{"formula": "amorphous SiO₂ with 4.1 OH per 100 Å² of surface", "case": "reaction O-H* + Ru(acac)2(CO)2 → O-Ru(acac)(CO)2* + Hacac (Ru(acac)2(CO)2 = bis(acetylacetonato)dicarbonylruthenium) at a full inhibitor layer of acetic acid (bound by AcOH + OH* → C2H3O2* + H2O; 3.4 per nm²), 1.45 nm² slab cell, gas phase at 10 Pa", "xc": "transition-state theory on optB88-vdW//r²SCAN+rVV10", "remark": "not checked against measurements; crowded by its periodic images; from a constrained structure, not a true saddle; one patch of a glass that a learned potential made; other bonds change too; the slab has a lower form; with estimated vibrations", "log10 of the rate constant of the reaction from the adsorbed state in s⁻¹ (250 °C)": -10.5}